With PBEsol, we obtain for Ag2CaGe2 (space group I4/mmm, no. 139) (+2% [110] uniaxial strain) a lowest ω_opt(Γ) (< 0 if imaginary) of 54.78 1/cm.

With PET-OMAD-S (machine-learned potential), we obtain for AuTi7 (space group P4/mmm, no. 123) (remark: doubtful: it relaxed to a cell whose proportions differ from the given one's by over 8%) a lowest ω_opt(Γ) (< 0 if imaginary) of 72.99 1/cm.